Computed values

Calculations on a (11-20)-oriented surface of YSeH in P-6m2 (9.5 Å thick) with HSE06@PBE yield a calculated bandgap energy of 2.52 eV. Calculations on a (11-20)-oriented surface of Sn₂GeSi in R3m (d_slab = 6.4 Å, hydrogen termination) with DFT (LDA) yield an electron affinity χ of 3.44 eV.